Simulation summary

Task: estimate the binary-encounter-Bethe (BEB) theory on G0W0 levels//ωB97X-D3(BJ) result for gaseous MoF6 (name: molybdenum hexafluoride) (remark: not checked against measurements).
Answer: σ_ion (total, electron impact, 20 eV) 1.15 Å², σ_ion (total, electron impact, 30 eV) 4.44 Å², σ_ion (total, electron impact, 50 eV) 8.10 Å², σ_ion (total, electron impact, 70 eV) 9.78 Å², σ_ion (total, electron impact, 100 eV) 10.7 Å² and σ_ion (total, electron impact, 200 eV) 10.0 Å²